DFT results

With LDA, we obtain for Sb2TeSeS (C2/m) (remark: doubtful: it includes the strain energy of another functional's geometry) a formation energy from the elements of -0.24 eV/atom.